First-principles data

a search for surface states (r²SCAN) gives Ga3AlN4 (Amm2) (remark: a learned potential puts a cut that couldn't be used 1.03 J/m² lower) a calculated band gap narrowing due to occupied surface states of 0.12 eV and a calculated intrusion of empty surface bands into the bulk gap of 0.39 eV.